loss of one I atom from adsorbed SiH<sub>2</sub>I<sub>2</sub> to the surface, forming SiH<sub>2</sub>I* and I*, on Si-terminated NiSi<sub>2</sub>(111) / optB88-vdW//rev-vdW-DF2 (remark: not checked against measurements) / ΔE<sub>rxn</sub> (species adsorbed separately) -1.07 eV
clean, unfunctionalized surface of amorphous Al<sub>2</sub>O<sub>3</sub>, reaction MoF6 → MoF5* + F*, supercell area of 1.11 nm² / r2SCAN+rVV10 (remark: one patch of a glass that a learned potential made) / d_Mo-O (new bond, product state) 1.80 Å / d_F-Al (new bond, product state) 1.65 Å
amorphous InGaZnO4, O atom (bonded to 2 In and 1 Zn; to 3 In and 1 Zn without the defect; 3.85 Å from the defect) at an O vacancy holding one H (charge -1; as H on metal; the missing O was bonded to 1 In, 1 Ga and 1 Zn; nearest metals Ga at 1.4 Å, In at 1.7 Å, Zn at 2.2 Å, Zn at 3.3 Å and In at 3.5 Å) / DFT-r2SCAN (remark: such values missed their lab check; a learned potential made the glass; metals trap two of the electrons, and in HSE06 such forms are almost never as stable as charge +1) / ¹⁷O quadrupolar coupling constant C_Q 4.14 MHz / asymmetry parameter η of the electric field gradient tensor 0.28
Ta<sub>9</sub>Ni<sub>2</sub>S<sub>6</sub> (#189), r2SCAN-relaxed structure / DFT-HSE06 / areal ballistic conductance for transport normal to the (0001) plane 0.234 ×10¹⁵ S/m² / areal ballistic conductance for transport normal to the (10-10) plane 0.0662 ×10¹⁵ S/m² / areal ballistic conductance for transport normal to the (11-20) plane 0.0672 ×10¹⁵ S/m² / areal ballistic conductance for transport normal to the (10-11) plane 0.223 ×10¹⁵ S/m²
gaseous CF3SH⁺, doublet, cation of: trifluoromethanethiol / ωB97X-D3(BJ) / charge on each fluorine atom by Hirshfeld partitioning 0.00 e / Hirshfeld charge on C 0.28 e / stockholder (Hirshfeld) charge on the SH group 0.72 e / Hirshfeld spin population on each F atom 0.00 / Hirshfeld spin population on the C atom 0.02 / Hirshfeld spin population on the SH group 0.95
a-In–Ga–Zn–O with cation ratio In:Ga:Zn = 4:1:1, Zn atom (bonded to 4 O; 3.74 Å from the defect) at an O vacancy (charge +2; the missing O was bonded to 1 In, 1 Ga and 2 Zn; nearest metals In at 2.3 Å, Zn at 2.4 Å, Zn at 2.5 Å, Ga at 3.1 Å and Zn at 3.2 Å) / DFT-r2SCAN (remark: such values missed their lab check; a learned potential made the glass; includes a lasting rearrangement of the glass) / ⁶⁷Zn NMR quadrupolar coupling parameter C_Q 29.0 MHz / asymmetry parameter η of the electric field gradient tensor 0.59
a single Ru adatom on Co(0001) with Ti in a quarter of its top layer / transition-state theory on RPBE (remark: not checked against measurements; the added element's arrangement is assumed; the prefactor is assumed, and may be tenfold off) / site-exchange rate per path with a top-layer atom, 25 °C 2.7e-07 s⁻¹ / site-exchange rate per path with a top-layer atom, 100 °C 0.0018 s⁻¹ / site-exchange rate per path with a top-layer atom, 250 °C 39 s⁻¹ / site-exchange rate per path with a top-layer atom, 400 °C 10000 s⁻¹
gaseous HfCp(OMe), name: (cyclopentadienyl)(methoxo)hafnium / ωB97M-V//ωB97X-D3(BJ) (remark: spin-contaminated) / energy of the relaxed cation relative to the cation at the neutral geometry -0.33 eV / change in anion energy upon geometry optimization from the neutral structure -0.02 eV
Pca2₁ ZrO<sub>2</sub> with 6.25% La on cation sites, compensated by vacancies on 1.56% of O sites, zero external stress, single Zr<sub>30</sub>La<sub>2</sub>O<sub>63</sub> SQS cell, concerted ferroelectric switching by O migration across the cation layers via Pbcm / DFT-PBEsol (remark: not checked against measurements) / polarization switching barrier 126.4 meV per formula unit / energy of the switched state referenced to the as-built state, dopants staying on the same sites 4.7 meV per formula unit / spontaneous polarization P<sub>s</sub> (half the switched charge along c) 65.7 μC/cm2
single Ta atom on free-standing monolayer 1H-MoSe<sub>2</sub> with a V_MoSe6 vacancy complex (one Mo and its six Se neighbours missing), transition state for permeation through the layer / r2SCAN+rVV10 / absolute out-of-plane displacement from the sheet mid-plane 0.09 Å / net Bader charge of Ta 0.97 e / Hirshfeld spin moment of Ta 0.09 Bohr magnetons / net spin moment 1 Bohr magnetons / shortest Ta-Se distance 2.48 Å / shortest Ta-Mo distance 2.84 Å
initially clean anatase TiO<sub>2</sub>(101) after substitution of 0.9 O atoms per nm², each by 2 F, cell area 1.16 nm² / HSE06//r2SCAN+rVV10 / E<sub>HOMO</sub> of the slab (vs. vacuum level) -8.87 eV / conduction band edge position of the slab vs. vacuum -4.99 eV
pristine (001) facet of monoclinic-phase WO<sub>3</sub>, ordered monolayer of the thiol C11H24OS (R-SH → RS* + H*, R = 11-hydroxyundecyl, H* on a surface anion), areal density 1.84 nm⁻², 1-molecule supercell / optB88-vdW on rev-vdW-DF2 geometries (remark: this kind of calculation missed its lab check; such changes were mostly too negative; protons moved, so the layer isn't quite the equation's product) / work function change upon coating (vacuum level shift, no band bending) -1.59 eV